DFT results

Task: estimate the r2SCAN meta-GGA result for amorphous WSi2 with one added Cu atom (relaxed from the largest voids, mean over sites) (remark: not checked against measurements; a learned potential made the glass).
Answer: solution energy with respect to elemental bulk Cu 0.04 eV

Q: What does rev-vdW-DF2//r²SCAN+rVV10 give for the reaction Hf(NMe2)4 → C8H23HfN4* + H* (by C-H scission; Hf(NMe2)4 = tetrakis(dimethylamido)hafnium) at a full inhibitor layer of HCOOH (bound by HCOOH → CHO2* + ½ H2; 7.4 per nm²), less one molecule per cell, on bare (110) face of tungsten (1.48 nm² cell) (remark: not checked against measurements)?
A: The apparent activation energy relative to the separated reactants is 0.34 eV, the activation energy from the adsorbed state is 1.08 eV, the ΔETS, inhibited minus uninhibited surface, each at its best site is 3.38 eV and the ΔEr for forming the adsorbed products from the non-interacting reactants is 0.11 eV.

Q: What does r²SCAN+rVV10 give for a (0001) slab in vacuum with 2 cation layers cleaved from bulk wurtzite AlN (space group P6_3mc) (2×2 cell, with 3 × (F⁻ added on the positive face and H⁺ added on the negative face) per 33 Å² cell) (remark: not checked against measurements)?
A: The surface energy (mean of both faces, relative to the crystal and free HF at 0 K) is -0.03 J/m^2 and the formation energy from bulk wurtzite (P63mc) and free HF molecules at 0 K is -15.8 meV per cation.

Q: What does ωB97M-V//ωB97X-D3(BJ) give for the gas-phase dissociation PCl5⁺ (in loosely held pieces) → PCl4⁺ + Cl (remark: not checked against measurements)?
A: The ΔE of dissociation at 0 K is 0.13 eV.

Task: estimate the RPBE ΔSCF on r²SCAN+rVV10 geometries result for a surface Ta atom (bonded to 5 N, and to N and Si of the adsorbate; 0.4 Å below the adsorbate-free surface's top heavy atom) beside reacted SiH3(NiPr2) (split into C6H16NSi (on N and Ta) and H (on Ta)) on clean, distorted cubic TaN(100) surface (coverage 0.65 per nm²) (remark: its lab check passed, but had no case like this; the thin slab distorts; the surface is metastable, as it has a lower form; the slab is probably too thin, so it may be 0.4 eV off; its calibration, in a metal, may not carry over; other products may be lower).
Answer: Ta 4f7/2 BE (vs. EF, one-point calibration to experiment) 23.83 eV

Q: What does B2GP-PLYP-D3(BJ)//ωB97X-D3(BJ) give for the gas-phase ion-pair formation e⁻ + SbMe2(iPr) → SbMe(iPr)⁺ + CH3⁻ + e⁻ (remark: not checked against measurements)?
A: The 0 K thermochemical limit for the reaction is 9.75 eV.

Task: estimate the harmonic transition-state theory on r²SCAN+rVV10//rev-vdW-DF2 result for HCHO* → CH2* + O* on Ir(111) precovered with 13.6 F/nm² (1.03 nm² cell) (remark: the same calculation in rev-vdW-DF2 missed its lab check on clean surfaces' barriers; the barrier may be too high, as the path starts above the reactants' lowest state; any barrier to entering the layer is left out).
Answer: log10(reaction probability per collision from the gas) at 300 °C, site blocking by the layer ignored -1.3

Q: What does ωB97M-V//ωB97X-D3(BJ) give for electron-impact ion-pair formation from gas-phase Ru(CO)(NH3) producing Ru(CO)⁻ and NH3⁺ (remark: not checked against measurements)?
A: The 0 K thermochemical limit for the reaction is 10.37 eV.

Task: estimate the r²SCAN on r²SCAN+rVV10 geometries result for the reaction Si-C + HF → Si-F + H-C of one molecule with one Si-C bond in H-free a-SiO_xC_y with 9 at.% C (cell composition Si42C10O64) (at one 2.05 Å bond picked for a low transition state, with the attacked Si bonded to 2 O and 2 C, and the leaving C to 4 Si at angles of 100°, 101° and 113° to the bond) (remark: barely checked against measurements; the glass is a bond-switching model; probably about 0.2 eV too low, to judge by coupled cluster on molecules).
Answer: reaction barrier measured from the free molecule and the empty glass 1.00 eV and barrier to reaction from the molecule's energetically most favourable state beside the bond 1.30 eV

Task: estimate the rev-vdW-DF2 result for CH3O on the (111) surface of rhodium precovered with 9.9 CO species per nm² (1.01 nm² cell) (remark: this method missed its lab check on clean surfaces).
Answer: E_form (ref. CH4(g), H2O(g), H2(g)) 1.20 eV and coverage-induced change in adsorption energy from the clean surface (positive if weaker) 0.36 eV

Task: estimate the r²SCAN+rVV10 result for the band of the bend of OH bonded to Hf and Si (the lower in wavenumber of 2 such; one mode per cell) at the reacting site before the step Hf-O-H* + SiCl4 → Hf-O-SiCl3* + HCl (earlier: HfCl4 binds at O-H and loses Cl as HCl, then H2O replaces the grafted group's Cl with OH, releasing HCl (three times)) on (101) surface of α-cristobalite SiO2 with 4.9 Q³ silanols/nm² (1.6 nm² cell) (remark: not checked against measurements; less sure, as it couples to atoms that were held).
Answer: integrated IR absorption intensity per cell, polarised along the surface normal 16 km/mol

Task: estimate the PBE0-D3(BJ)//ωB97X-D3(BJ) result for the gas-phase dissociative electron attachment e⁻ + TiCl3(SMe) → TiCl3 + SMe⁻ (remark: not checked against measurements).
Answer: 0 K thermochemical limit for the reaction 0.93 eV

Q: What does r²SCAN+rVV10 give for a surface Ru atom (bonded to H and 9 Ru; 1.2 Å below the adsorbate-free surface's top heavy atom) beside intact adsorbed SiHMe3 on Ru(0001), with a quarter layer of O in hcp hollows (2×2) (coverage 0.99 per nm²) (remark: at best metastable, as a reacted form is lower)?
A: The d(Ru–H) is 1.74 angstrom, the min. Ru-Ru bond distance is 2.57 angstrom and the maximum bond distance r_max(Ru–Ru) is 2.71 angstrom.

Task: estimate the scalar-relativistic LDA result for the C + Ge system (two neutral atoms in free space) (lowest electronic state found, spin-unrestricted) (remark: unlike r2SCAN's).
Answer: difference between the numbers of majority- and minority-spin electrons at 1.5 Å 0.00

Task: estimate the ωB97M-V//ωB97X-D3(BJ) result for the gas-phase dissociation RhMeCl2⁺ → RhMeCl + Cl⁺ (remark: not checked against measurements; a ground state's spin is unsure).
Answer: ΔE of dissociation at 0 K 6.33 eV

Q: What does DFT-LDA give for wurtzite AlN alloyed with Mg and Si at 8.33% and 8.33% of the cation sites, respectively ((0001) film at +2% biaxial strain, one quasi-random Al40Mg4Si4N48 cell) (remark: not checked against measurements)?
A: The longitudinal acoustic velocity along c (open circuit) is 10.23 km s⁻¹.

Q: What does r²SCAN+rVV10//rev-vdW-DF2 give for the surface reaction MoOF2_ads → MoF2_ads + O_ads on single-crystal Mo(321) (remark: this method puts whole depositions too far uphill)?
A: The reaction energy for separately adsorbed reactants and products is -0.23 eV.

Task: estimate the B2GP-PLYP-D3(BJ)//ωB97X-D3(BJ) result for the gas-phase dissociative electron attachment e⁻ + SiCl2(OH) → SiCl(OH)⁻ + Cl (remark: not checked against measurements).
Answer: 0 K thermochemical limit for the reaction 2.30 eV

Q: What does HSE06 hybrid DFT give for P in an interstitial position in diamond-cubic germanium (Fd-3m, no. 227)?
A: The closest phosphorus–germanium distance, charge state +1 is 2.21 angstrom, the closest phosphorus–germanium distance, charge state 0 is 2.21 angstrom and the closest phosphorus–germanium distance, charge state -1 is 2.19 angstrom.

Task: estimate the rev-vdW-DF2 result for an ordered monolayer of the carboxylic acid C9H18O2 (R-COOH → RCOO* + H*, R = octyl, H* on a surface anion) on pristine m-ZrO2(-111) (4.51 molecules per nm², 2 per cell).
Answer: tail gauche bond count 0 per cell, average number of bonds anchoring the adsorbate to the surface 1.5 per molecule and mean O_ads–Zr_surf bond length 2.22 angstrom

Q: What does B2GP-PLYP-D3(BJ)//ωB97X-D3(BJ) give for the gas-phase dissociative ionization e⁻ + TiCl3(NMe2) → TiCl3 + NMe2⁺ + 2 e⁻ (remark: not checked against measurements; a ground state's spin is unsure; the ion is taken intact, though it has a lower isomer)?
A: The 0 K thermochemical limit for the reaction is 12.20 eV.

Q: What does harmonic transition-state theory on r²SCAN+rVV10//rev-vdW-DF2 give for the reaction C2H4* → 2 CH2* on Si-terminated ZrSi2(021) (axes c < a < b) (remark: the same calculation in rev-vdW-DF2 missed its lab check on barriers)?
A: The log10(kf/s⁻¹) at 200 °C is 5.3, the log10(kf/s⁻¹) at 300 °C is 6.7, the log10(kf/s⁻¹) at 400 °C is 7.6, the log10 of the backward rate constant in site⁻¹ s⁻¹ at 300 °C and unit coverages is 4.1 and the log10 of the reactive sticking probability at 300 °C is 0.0.

Q: What does optB88-vdW//rev-vdW-DF2 give for the reaction TiCl3* → TiCl2* + Cl* on Al-terminated Al3Ti(110) (remark: this method puts whole depositions too far uphill)?
A: The reaction energy for separately adsorbed reactants and products is 0.28 eV.

Task: estimate the rev-vdW-DF2 result for CO adlayer/MoSi2(10-11) (hexagonal phase, Si-terminated) (1.07 nm² cell) (remark: the surface itself rearranges; at best metastable in rev-vdW-DF2).
Answer: WF at 13.1 per nm² 6.41 eV and q_Bader per adsorbate (average, 13.1 nm⁻²) -0.70 e